First-principles data

GGA-PBEsol run on tetragonal Ga4 In1 Ir1 Nd1 [No. 123] finished: density of states within about 0.4 eV of the Fermi level = 1.003 states/eV per atom, spin polarisation near the Fermi level = 67.69 %, largest spin moment on one atom = 2.996 μB
r²SCAN run on Hf3TiN4 [P4/mmm], neutral N vacancy (next to 2 Hf and 4 Ti), 32-atom cell finished: density of states within about 0.4 eV of the Fermi level = 0.334 states/eV per atom
r²SCAN run on hexagonal C2 Sb1 Sc3 [No. 194], neutral antisite scandium on the antimony sublattice, 36-atom supercell finished: density of states within about 0.4 eV of the Fermi level = 0.486 states/eV per atom
GGA-PBEsol run on orthorhombic Hf1 Nb2 P1 [No. 63] finished: density of states within about 0.4 eV of the Fermi level = 0.519 states/eV per atom
GGA-PBEsol run on ScPt9Sn2 [P4/mmm], neutral Pt vacancy (site 4 of 4), 24-atom cell finished: density of states within about 0.4 eV of the Fermi level = 0.445 states/eV per atom
HSE run on tetragonal Ru3 Sc1 Ti2 [No. 123], gold-on-ruthenium substitution (next to 6 Ru and 8 Ti), 1 of 12 replaced (remark: doubtful) finished: density of states within about 0.4 eV of the Fermi level = 0.203 states/eV per atom
HSE run on Pd2AuSe3 [P-3m1] finished: density of states within about 0.4 eV of the Fermi level = 0.237 states/eV per atom
vdW-DF3-opt2 run on rhombohedral ordered Ga0.6Al0.4P0.6Sb0.4 [No. 160], germanium-on-aluminum substitution (next to 4 P), doped with 25% germanium finished: density of states within about 0.4 eV of the Fermi level = 0.109 states/eV per atom
GGA-PBEsol run on tetragonal iron hemiboride, aluminum-on-boron substitution, 1 of 8 replaced finished: density of states within about 0.4 eV of the Fermi level = 0.871 states/eV per atom, spin polarisation near the Fermi level = -9.72 %, largest spin moment on one atom = 1.826 μB
HSE run on trigonal ordered Zr1.5Ti0.5CSn [No. 156], neutral vacancy on the zirconium sublattice (site 2 of 3), 32-atom supercell finished: density of states within about 0.4 eV of the Fermi level = 0.270 states/eV per atom
r²SCAN run on Na3HgF6 [R3], Au substituting for Hg, 1 in 4 (remark: doubtful: the average over energy may be far from the value at the Fermi level itself, and can even change the other way) finished: density of states within about 0.4 eV of the Fermi level = 0.490 states/eV per atom
HSE run on tetragonal Ge3 Ir4 Mg1 Sr2 [No. 115] finished: density of states within about 0.4 eV of the Fermi level = 0.297 states/eV per atom
HSE run on monoclinic Ru6 Sc5 Zr1 [No. 12] finished: density of states within about 0.4 eV of the Fermi level = 0.482 states/eV per atom
r²SCAN run on monoclinic Nb3 Ti4 [No. 11] finished: density of states within about 0.4 eV of the Fermi level = 1.446 states/eV per atom
r2SCAN+SOC run on CdI2-type palladium ditelluride, selenium-on-tellurium substitution, 1 of 36 replaced finished: density of states within about 0.4 eV of the Fermi level = 0.478 states/eV per atom
vdW-DF3-opt1 run on orthorhombic Ge1 Nb1 Ni1 [No. 62] finished: density of states within about 0.4 eV of the Fermi level = 0.627 states/eV per atom
r²SCAN run on rhombohedral Al2 Ni1 Sr1 [No. 166] finished: density of states within about 0.4 eV of the Fermi level = 0.639 states/eV per atom
GGA-PBEsol run on rhombohedral O3 Ti1 V1 [No. 155], neutral antisite titanium on the vanadium sublattice, 40-atom supercell (remark: not the ground state) finished: density of states within about 0.4 eV of the Fermi level = 0.510 states/eV per atom, spin polarisation near the Fermi level = 26.05 %, net spin moment of the cell = 10.92 μB, largest spin moment on one atom = 1.278 μB
LDA run on tetragonal Cu2 Ge2 Np1 [No. 139] finished: density of states within about 0.4 eV of the Fermi level = 1.559 states/eV per atom, spin polarisation near the Fermi level = 83.23 %, largest spin moment on one atom = 3.527 μB [observed: ordered moment 1.2 μB (ThCr2Si2 type, for Np)]
GGA-PBEsol run on Fe3Co3Pt2Ni2 [P4mm] finished: density of states within about 0.4 eV of the Fermi level = 1.024 states/eV per atom, spin polarisation near the Fermi level = -48.46 %, largest spin moment on one atom = 2.792 μB
rMS-RPBEl run on Ni2AuIn [P4/mmm] (remark: doubtful: the average over energy may be far from the value at the Fermi level itself, and can even change the other way) finished: density of states within about 0.4 eV of the Fermi level = 0.614 states/eV per atom
r²SCAN run on B2 PdCu, hafnium-on-copper substitution, doped with 6.25% hafnium (remark: doubtful: the average over energy may be far from the value at the Fermi level itself, and can even change the other way) finished: density of states within about 0.4 eV of the Fermi level = 0.423 states/eV per atom
OFR2 run on orthorhombic ordered FeCo2Si0.5Ge1.5 [No. 25] finished: density of states within about 0.4 eV of the Fermi level = 0.746 states/eV per atom, spin polarisation near the Fermi level = -22.21 %, largest spin moment on one atom = 2.315 μB
r²SCAN run on monoclinic C1 N2 Ti3 [No. 11], germanium-on-carbon substitution, 1 of 4 replaced finished: density of states within about 0.4 eV of the Fermi level = 0.380 states/eV per atom
r2SCAN+SOC run on hexagonal Pt2 Sc1 Zn3 [No. 191] finished: density of states within about 0.4 eV of the Fermi level = 0.464 states/eV per atom
r²SCAN run on monoclinic Al7 Ga5 [No. 12], neutral vacancy on the gallium sublattice (next to 10 Al and 2 Ga), 36-atom supercell finished: density of states within about 0.4 eV of the Fermi level = 0.380 states/eV per atom
GGA-PBEsol run on tetragonal Ca1 Ga3 Rh1 [No. 107], neutral vacancy on the gallium sublattice (8-fold site), 25-atom supercell finished: density of states within about 0.4 eV of the Fermi level = 0.523 states/eV per atom
HSE run on Sr2N2Cl [C2/c] finished: density of states within about 0.4 eV of the Fermi level = 0.163 states/eV per atom
MS0 run on Cu10Sn3 [P63/m], Au substituting for Cu (site 2 of 4), 1 in 20 finished: density of states within about 0.4 eV of the Fermi level = 0.229 states/eV per atom
HSE03 run on rhombohedral Ga1 Hf2 N1 [No. 160] finished: density of states within about 0.4 eV of the Fermi level = 0.293 states/eV per atom
HSE run on orthorhombic As4 La1 Y3 [No. 65], neutral lanthanum self-interstitial, 32-atom supercell finished: density of states within about 0.4 eV of the Fermi level = 0.196 states/eV per atom
LAK run on CuMnTe2 [P-4m2], Cd substituting for Mn, 25% Cd finished: density of states within about 0.4 eV of the Fermi level = 0.513 states/eV per atom, spin polarisation near the Fermi level = 43.60 %, largest spin moment on one atom = 4.256 μB